DFT results

According to DFT-r2SCAN, an O atom (bonded to 2 Ga and 1 Zn; 3.77 Å from the defect) at an O vacancy (charge 0; the missing O was bonded to 2 In and 2 Zn; nearest metals Zn at 1.6 Å, Zn at 1.7 Å, In at 1.9 Å, In at 2.6 Å and Ga at 3.4 Å) in amorphous In-Ga-Zn oxide (In:Ga:Zn = 2:1:2) (remark: such values missed their lab check; a learned potential made the glass) has a quadrupole coupling C_Q of ¹⁷O of 3.99 MHz and a field-gradient asymmetry η of 0.36.
At the HSE06 on r²SCAN geometries level, an O atom (bonded to 1 In, 1 Ga and 1 Zn; 2.31 Å from the defect) at interstitial H (charge +1; as a hydroxyl; nearest metals Zn at 2.4 Å, Ga at 2.5 Å, Ga at 2.6 Å, In at 2.8 Å and In at 3.0 Å) in amorphous InGaZnO4 of low density (4.75 g/cm³) (remark: such values missed their lab check; a learned potential made the glass; includes a lasting rearrangement of the glass) shows a quadrupole coupling C_Q of ¹⁷O of 5.92 MHz.
At the DFT-r2SCAN level, an O atom (bonded to 3 In; 3.87 Å from the defect) at interstitial H (charge +1; as a hydroxyl; nearest metals In at 2.9 Å, In at 2.9 Å, In at 2.9 Å, In at 3.1 Å and In at 3.1 Å) in non-crystalline In2O3 (remark: such values missed their lab check; a learned potential made the glass; the sign means little, as η is near 1) shows a quadrupole coupling C_Q of ¹⁷O of 4.67 MHz and a field-gradient asymmetry η of 0.98.
At the DFT-r2SCAN level, an O atom (bonded to 2 Ga and 2 Zn; to 2 Ga and 1 Zn without the defect; 3.62 Å from the defect) at interstitial H (charge -1; as H on metal; nearest metals Ga at 1.7 Å, Zn at 1.8 Å, Ga at 2.2 Å, Ga at 2.6 Å and In at 3.5 Å) in amorphous In-Ga-Zn-O (In:Ga:Zn = 1:3:6) (remark: such values missed their lab check; a learned potential made the glass; usually not the lowest form at this charge) shows a quadrupole coupling C_Q of ¹⁷O of -4.19 MHz and a field-gradient asymmetry η of 0.69.
At the LAK on r²SCAN geometries level, an O atom (bonded to 3 Ga; 3.34 Å from the defect) at an O vacancy (charge 0; the missing O was bonded to 2 Ga and 1 Zn; nearest metals Ga at 1.4 Å, Ga at 1.5 Å, Zn at 2.1 Å, Ga at 2.8 Å and Ga at 3.7 Å) in amorphous In-Ga-Zn-O (In:Ga:Zn = 2:1:1) (remark: such values missed their lab check; a learned potential made the glass) shows a quadrupole coupling C_Q of ¹⁷O of 5.57 MHz.
According to DFT-r2SCAN, an O atom (bonded to 2 In and 2 Ga at 2.01 to 2.19 Å) in amorphous In-Ga-Zn-O (In:Ga:Zn = 3:1:1) (quenched, defect-free, sample ID 1) (remark: such values missed their lab check; a learned potential made the glass) has a quadrupole coupling C_Q of ¹⁷O of -0.78 MHz and a field-gradient asymmetry η of 0.46.
According to LAK on r²SCAN geometries, an O atom (bonded to 2 Ga and 1 Zn; 2.91 Å from the defect) at an O vacancy holding one H (charge -1; as H on metal; the missing O was bonded to 1 In and 2 Ga; nearest metals Ga at 1.7 Å, In at 1.8 Å, Ga at 2.3 Å, Ga at 3.2 Å and Ga at 3.3 Å) in amorphous In-Ga-Zn oxide (In:Ga:Zn = 1:4:1) (remark: such values missed their lab check; a learned potential made the glass; metals trap two of the electrons, and in HSE06 such forms are almost never as stable as charge +1; the sign means little, as η is near 1) has a quadrupole coupling C_Q of ¹⁷O of -4.73 MHz.
At the HSE06 on r²SCAN geometries level, an O atom (bonded to 3 In and 1 Zn; 1.89 Å from the defect) at interstitial H (charge +1; as a hydroxyl; nearest metals Zn at 2.4 Å, In at 2.4 Å, In at 2.7 Å, In at 2.8 Å and In at 3.0 Å) in amorphous In-Ga-Zn oxide (In:Ga:Zn = 4:2:3) (remark: such values missed their lab check; a learned potential made the glass) shows a quadrupole coupling C_Q of ¹⁷O of -2.23 MHz.
At the DFT-r2SCAN level, an O atom (bonded to 3 In and 1 Zn at 1.96 to 2.31 Å) in amorphous In-Ga-Zn oxide (In:Ga:Zn = 3:1:2) (defect-free, quenched sample 6) (remark: such values missed their lab check; a learned potential made the glass) shows a quadrupole coupling C_Q of ¹⁷O of 2.45 MHz and a field-gradient asymmetry η of 0.61.
At the HSE06 on r²SCAN geometries level, an O atom (bonded to 3 Ga; 2.39 Å from the defect) at interstitial H (charge -1; as H on metal; nearest metals Ga at 1.5 Å, Ga at 2.9 Å, Ga at 2.9 Å, Ga at 3.0 Å and Ga at 3.3 Å) in non-crystalline Ga2O3 (remark: such values missed their lab check; a learned potential made the glass; usually not the lowest form at this charge) shows a quadrupole coupling C_Q of ¹⁷O of 5.97 MHz.
According to LAK on r²SCAN geometries, an O atom (neighbours Ga at 1.87 Å (which has 4 O), Zn at 2.01 Å (4 O), In at 2.09 Å (5 O); 2.37 Å from the defect) at an O vacancy (charge +2; the missing O was bonded to 2 In and 1 Zn; nearest metals Zn at 2.1 Å, In at 2.4 Å, In at 2.4 Å, Zn at 3.0 Å and In at 3.3 Å) in amorphous In-Ga-Zn-O (In:Ga:Zn = 5:1:6) (remark: such values missed their lab check; a learned potential made the glass; includes a lasting rearrangement of the glass) has a quadrupole coupling C_Q of ¹⁷O of 2.28 MHz and a field-gradient asymmetry η of 0.74.
According to LAK on r²SCAN geometries, an O atom (bonded to 4 Zn; 2.94 Å from the defect) at an O vacancy holding one H (charge +1; as H on metal; the missing O was bonded to 1 Ga and 3 Zn; nearest metals Ga at 1.8 Å, Zn at 1.9 Å, Zn at 2.4 Å, Zn at 3.0 Å and Zn at 3.2 Å) in amorphous Ga-Zn oxide (Ga:Zn = 1:2) (remark: such values missed their lab check; a learned potential made the glass) has a quadrupole coupling C_Q of ¹⁷O of 2.09 MHz.
According to HSE06 on r²SCAN geometries, an O atom (bonded to 2 In and 1 Ga at 1.86 to 2.14 Å) in amorphous In-Ga-Zn-O (In:Ga:Zn = 4:1:1) (quenched, defect-free, sample ID 4) (remark: such values missed their lab check; a learned potential made the glass) has a quadrupole coupling C_Q of ¹⁷O of 5.63 MHz.
According to LAK on r²SCAN geometries, an O atom (bonded to 4 In; to 3 In without the defect; 2.89 Å from the defect) at interstitial H (charge +1; as a hydroxyl; nearest metals In at 2.6 Å, In at 2.7 Å, In at 2.8 Å, In at 2.9 Å and In at 3.0 Å) in amorphous InGaO_x (In/Ga = 3/1) (remark: such values missed their lab check; a learned potential made the glass; includes a lasting rearrangement of the glass) has a quadrupole coupling C_Q of ¹⁷O of -3.37 MHz.
At the r²SCAN with semicore states level, an O atom (bonded to 1 In and 3 Zn at 1.97 to 2.11 Å) in amorphous InZnO_x (In/Zn = 1/5) (quenched, defect-free, sample ID 2) (remark: such values missed their lab check; a learned potential made the glass) shows a quadrupole coupling C_Q of ¹⁷O of 1.99 MHz.
At the LAK on r²SCAN geometries level, an O atom (bonded to 1 In and 2 Ga; 2.54 Å from the defect) at an O vacancy holding one H (charge -1; as H on metal; the missing O was bonded to 1 In and 2 Ga; nearest metals In at 1.5 Å, Ga at 1.7 Å, Ga at 2.7 Å, Ga at 3.5 Å and In at 3.7 Å) in amorphous InGaO_x (In/Ga = 1/1) (remark: such values missed their lab check; a learned potential made the glass; metals trap two of the electrons, and in HSE06 such forms are almost never as stable as charge +1) shows a quadrupole coupling C_Q of ¹⁷O of 5.09 MHz.